First-principles data

ScPd5Zn4 [P4/mmm], (110) surface, 6.7 Å film
functional: PBEsol
density of states within about 0.2 eV of the Fermi level: 0.369 states/eV per atom

Ir₄Zn₅, slab cut parallel to the (110) plane, ~11 Å thick ({100} of the parent cubic lattice)
functional: PBEsol
density of states within about 0.2 eV of the Fermi level: 0.787 states/eV per atom

ZrV₂Te₆ [C2/m], nanosheet, thickness of 2 layers
functional: r²SCAN
remark: doubtful: the cells may differ in a second way, such as a distortion that only some of them made, so their differences needn't come from the stated change
density of states within about 0.2 eV of the Fermi level: 0.502 states/eV per atom
spin polarisation near the Fermi level: 59.37 %
largest spin moment on one atom: 1.777 μB

Sc₃Co₂Zn [P4/mmm], (110) slab, 8.7 Å thick film
functional: r²SCAN
density of states within about 0.2 eV of the Fermi level: 0.879 states/eV per atom